Compound  Case  Functional  Remark  ¹¹⁵In C_Q [MHz]  Electric-field-gradient (EFG) asymmetry η
a-InGaZnO4 (cooling rate 270 K/ps)  In atom (bonded to 7 O; 3.67 Å from the defect) at an O vacancy holding one H (charge -1; as H on metal; the missing O was bonded to 1 In, 1 Ga and 1 Zn; nearest metals Zn at 1.6 Å, In at 2.0 Å, Ga at 2.5 Å, Zn at 3.1 Å and Zn at 3.5 Å)  DFT-r2SCAN  such values missed their lab check, which had only other elements; a learned potential made the glass; it may ionize in a larger cell; metals trap two of the electrons, and in HSE06 such forms are almost never as stable as charge +1; includes a lasting rearrangement of the glass; the sign means little, as η is near 1  104  0.96